First-principles data

free sheet of graphene, one impact of a neutral 5 eV Cl atom, incident along the normal, aimed at a point 0.1 Å from the highest C atom, on a line that passes 0.10 Å from C at the top and 1.36 Å from C at the top, slab at 0 K, at the moment of the greatest force on the projectile
functional: DFT-r2SCAN
remark: not checked against measurements; one trajectory, not a mean
potential energy (relative to the slab at rest and the projectile far away): 2.91 eV

the reaction CH3OH* → CH3O* + H* on Mo(321) precovered with 7.2 Cl per nm², 1.11 nm² cell
functional: harmonic transition-state theory on r²SCAN+rVV10//rev-vdW-DF2
remark: the same calculation in rev-vdW-DF2 missed its lab check on clean surfaces' barriers
log10 of the forward rate constant in s⁻¹ (200 °C): 11.1
log10 of the forward rate constant in s⁻¹ (300 °C): 11.4
log10 of the forward rate constant in s⁻¹ (400 °C): 11.7
log10 of the backward rate constant in s⁻¹ (300 °C, per site at unit coverages): -1.0